First-principles data

Compound	Symmetry	Case	Theory	Remark	Result
MgPt$_{9}$Al$_{2}$	P4/mmm	neutral Mg-on-Pt antisite defect (site 2 of 4), 48 atoms per supercell, pure elements as reference	OFR2	doubtful: it includes the strain energy of another functional's geometry	formation energy -0.96 eV
K$_{2}$SrSnBr$_{6}$	R3	neutral Br vacancy (site 1 of 2), 30-atom simulation cell	HSE06	-	average nearest-neighbor outward relaxation at the defect site -0.001 Å; maximum displacement of a host atom from its unrelaxed position 0.428 Å
Mg$_{2}$La$_{3}$In$_{4}$	C2/m	(010) surface plane, d$_{slab}$ = 9.9 Å	PET-OMAD-S (machine-learned potential)	-	surface energy γ 0.72 J/m2
H$_{2}$MnOCl$_{2}$	Pnma	-	PBEsol+U	-	largest local magnetic moment (spin contribution) 4.675 μ_B
GaAs	P4$_{2}$/mnm	substitutional Bi impurity at the As site, 1 out of 16	PBEsol	-	substitution energy 1.07 eV
Y5C	R-3m	P substituting for C, 1 in 4	HSE06	-	substitution energy -1.83 eV
FeIn$_{2}$S$_{4}$	I-42m	(101) surface plane, d$_{slab}$ = 9.9 Å	r2SCAN	-	net spin moment 0.57 Bohr magnetons per atom
MgZnIn$_{4}$Si$_{2}$N$_{8}$	Amm2	-	SevenNet-l3i5 (machine-learned potential)	-	V/N 13.2 A^3/atom
Ti$_{5}$Ge$_{3}$	P6$_{3}$/mcm	substitutional Ir impurity at the Ge site, 1 out of 12	r2SCAN	-	lattice parameter a 7.552 Å; c-axis lattice parameter 5.203 Å; average bond length at the dopant site (11 nearest neighbors) 2.732 Å; change in average atomic volume 0.208 %
PbMn$_{2}$I$_{6}$	C2/m	neutral Pb-on-I antisite defect (next to 1 Mn and 2 Pb), 36 atoms per supercell, pure elements as reference	r2SCAN+D3(BJ)	-	formation energy 3.23 eV
ScCoRhSn	Pmmm	-	r2SCAN+rVV10	-	net spin moment 0.23 Bohr magnetons per atom
Ba$_{2}$NiF$_{6}$	P-3m1	-	PBEsol	-	lowest q = 0 optical phonon frequency ν$_{opt}$ (minus sign if imaginary) 10.74 cm-1
NaBC	P-6m2	-	evGW@r2SCAN	-	calculated bandgap energy 1.15 eV
TaWMoP$_{3}$	R3	neutral W vacancy, 24 atoms per supercell, pure elements as reference	HSE06	doubtful: it includes the strain energy of another functional's geometry	formation energy 1.69 eV
Y$_{2}$CuGa	P4/mmm	-	r2SCAN	-	D(E) averaged from about 0.4 eV below to about 0.4 eV above E$_{F}$ 0.615 states/eV per atom
Ag$_{2}$HfS$_{2}$Te	C2/m	-	r2SCAN	-	formation energy from the elements -0.78 eV atom⁻¹
Ga4AlP3As2	Cm	neutral Ga vacancy (site 4 of 4), 30-atom cell	r2SCAN	-	average nearest-neighbor outward relaxation at the defect site -0.102 Å; maximum displacement of a host atom from its unrelaxed position 0.246 Å
D022 NbAl$_{3}$	I4/mmm	substitutional Sb impurity at the Al site (site 1 of 2), 1 out of 27	rMS-RPBEl	-	D(E) averaged from about 0.4 eV below to about 0.4 eV above E$_{F}$ 0.244 states/eV per atom
KBa$_{3}$Nb$_{4}$O$_{12}$	P4/mmm	substitutional N impurity at the O site (site 3 of 3), 1 out of 24	SCAN+rVV10	doubtful: it includes the strain energy of another functional's geometry	substitution energy 2.94 eV
KNaTa$_{2}$O$_{6}$	Fm-3m	substitutional Cs impurity at the K site, 1 out of 4	r2SCAN	-	lattice parameter a 7.967 Å; average bond length at the dopant site (12 nearest neighbors) 2.874 Å; change in average atomic volume 1.180 %
Nb$_{5}$Mo	P4/mmm	(110) surface plane, d$_{slab}$ = 6.9 Å	r2SCAN+SOC	-	electron work function 4.61 eV
NaCd4As3	R-3m	Mg substituting for Cd (3-fold site), 1 in 16	PBEsol	-	substitution energy -0.91 eV
NiSe	-	(0001) slab, about 8 Å thick, with tellurium in place of the outermost selenium	r2SCAN	-	calculated bandgap energy 0.00 eV
In$_{2}$GaP$_{2}$As	P-3m1	neutral In vacancy, 24 atoms per supercell, pure elements as reference	mBEEF	doubtful: it includes the strain energy of another functional's geometry	formation energy 1.31 eV
In$_{3}$Ga$_{2}$As$_{5}$	C2	(100) surface plane, d$_{slab}$ = 4.7 Å	r2SCAN+D3(BJ)	-	surface energy γ 1.12 J/m2
YPtAs	P6$_{3}$/mmc	substitutional Ca impurity at the Y site (site 2 of 2), 25% Ca doping	PBEsol	-	D(E) averaged from about 0.4 eV below to about 0.4 eV above E$_{F}$ 0.335 states/eV per atom
TiCu$_{2}$	Cmcm	-	LDA	doubtful: it includes the strain energy of another functional's geometry	formation energy from the elements -0.12 eV atom⁻¹
CaPb$_{4}$S$_{5}$	I4/m	neutral H in an interstitial position, 40 atoms per supercell, pure elements as reference	HSE06	doubtful: it includes the strain energy of another functional's geometry	formation energy 1.54 eV
BeHgS2	I-42d	-	r2SCAN	-	lattice parameter a 5.488 Å; c-axis lattice parameter 10.24 Å
Ta$_{5}$W	Cmmm	-	vdW-DF	-	D(E) averaged from about 0.2 eV below to about 0.2 eV above E$_{F}$ 1.129 states/eV per atom
YScTi2O7	C2	N substituting for O (site 3 of 4), 4.76% N	r2SCAN	-	net spin magnetization integrated over the cell 1 μ_B; largest local magnetic moment (spin contribution) 0.566 μ_B
Pb3S2Te	C2/c	(010) surface, 6.5 Å film	LDA	doubtful: it includes the strain energy of another functional's geometry	surface energy γ 0.59 J/m2